{"compound": "unsupported 6-cation-layer HfO2 (-111) slab cleaved from the monoclinic P21/c phase", "system": "bare slab, 2 Sm_Hf + 1 V_O per 44 Å² cell, Sm in the 2nd cation layer", "method": "PBEsol on r²SCAN+rVV10 geometries", "remark": "the same calculation in r2SCAN+rVV10 missed its lab check; includes a move of the O vacancy to the surface", "segregation energy relative to the film centre, negative if favourable [eV per Sm]": -0.482}